- FeSi2 (P4/mmm), Ga substituting for Si, 1 in 16: r2SCAN meta-GGA N(E) within ~0.4 eV of EF 0.284 states/eV per atom
- orthorhombic Mg₂Hf₃ZrIn₂ (No. 69): r2SCAN meta-GGA density ρ 8.786 g/cc, ⟨dNN⟩ 3.091 Å, cell parameter a 8.739 Å, lattice parameter b 8.749 Å, lattice parameter c 8.948 Å, mean nearest-neighbour (NN) distance of zirconium for a coordination number of 12 3.116 Å
- orthorhombic Ru₃CoNi₂Al₆ (No. 38), neutral point defect V_Ru (next to 8 Al, 1 Ni and 5 Ru), supercell of 24 atoms: MS0 N(E) within ~0.4 eV of EF 0.307 states/eV per atom
- tetragonal NbNi₂Al (110) (No. 123), 17.6-Å-thick slab: optB88-vdW (remark: doubtful: it includes the strain energy of another functional's geometry) surface energy 2.1 J m⁻²
- tetragonal Fe₂PtPdNi₂ (101) (No. 123), 10.2-Å-thick slab: HSE06 hybrid DFT (remark: doubtful: the cells may be in different spin or electronic states, so their differences needn't come from the stated change) magnetization M 1.5 Bohr magnetons per atom
- cubic PtPS (001) (No. 198), 5.8-Å-thick slab: DFT (PBEsol) E_vac − EF 4.9 eV
- Sb₄SeTe₅, neutral point defect V_Te (site 2 of 3) in a sheet, supercell of 20 atoms: AM05 (remark: doubtful) conduction band minimum below the vacuum level 4.3 eV
- tetragonal Y₃Ru₂In (No. 123): PET-OMat-S (machine-learned potential) C44 35.51 GPa, Poisson's ratio (Voigt–Reuss–Hill average) 0.299, polycrystalline longitudinal sound velocity 4.288 km/s, isotropic aggregate VS 2.296 km/s, Debye temperature derived from elastic moduli 271.7 K
- Ru2IrSi3 (P4/mmm), (110) surface, 10.4 Å film: DFT (PBEsol) surface energy 1.2 J m⁻²
- tetragonal VRu₃Si₂ (No. 123): HSE06 hybrid DFT N(E) within ~0.4 eV of EF 0.237 states/eV per atom, spin polarization ratio near the Fermi energy 54.41 %, largest local spin magnetic moment μ_spin 1.333 Bohr magnetons
- triclinic InGaTe₃ (No. 1): r2SCAN meta-GGA cell parameter a 6.258 Å, lattice parameter b 7.531 Å, lattice parameter c 8.610 Å
- Zr3V2C5 (C2/m), neutral C vacancy (next to 1 V and 5 Zr), 30-atom cell: EV93 N(E) within ~0.4 eV of EF 0.386 states/eV per atom
- tetragonal CaRhN (No. 123), point defect C_N, 1 in every 8 substituted: HSE06 hybrid DFT N(E) within ~0.4 eV of EF 0.320 states/eV per atom
- WNiAl (Cmmm): r2SCAN meta-GGA formation enthalpy -0.1 eV atom⁻¹
- monoclinic Na₄H₁₂N₈C₈O₁₁F (No. 8): HSE06 hybrid DFT (remark: doubtful) calculated width of the largest electronic gap close to EF 2.173 eV
- trigonal HfMo₂O₈ (hafnium molybdate) (No. 164), two-dimensional structure, number of layers: 1: rev-vdW-DF2 (remark: doubtful) hole effective mass (harmonic mean over directions) 5.690 m₀
- trigonal TaPt₃S₄Se₄ (No. 156): r2SCAN+D3(BJ) N(E) within ~0.4 eV of EF 0.201 states/eV per atom
- rhombohedral HgGa₄Sb₄Te (No. 160): optB88-vdW calculated energy gap between occupied and unoccupied states 0.000 eV
- monoclinic Nb₃Rh₇ (100) (No. 12), 13.7-Å-thick slab: r2SCAN meta-GGA ⟨dNN⟩ 2.608 Å, vertical distance between the film's topmost and bottommost nuclei 12.12 Å, shortest nearest-neighbor distance 2.490 Å
- tetragonal Ti₉ZnIn₂ (No. 123): HSE12s N(E) within ~0.4 eV of EF 0.889 states/eV per atom
- tetragonal MoCu₄ (No. 139): r2SCAN+SOC calculated Eg 0.0 eV
- orthorhombic lithium indium disulfide (100), 3.4-Å-thick slab: HSE06+BSE electron–hole binding energy of the lowest direct excitonic state 1.848 eV, photon energy of the first optically allowed exciton resonance 1.725 eV
- tetragonal Ir₄Pt₅ (100) (No. 139), 16.5-Å-thick slab: HSE06 hybrid DFT N(E) within ~0.2 eV of EF 0.984 states/eV per atom
- rhombohedral NiCu₂Sn₄ (No. 166), point defect Co_Cu, 1 in every 8 substituted: MACE-MPA-0 (machine-learned potential) ΔE_sub -0.2 eV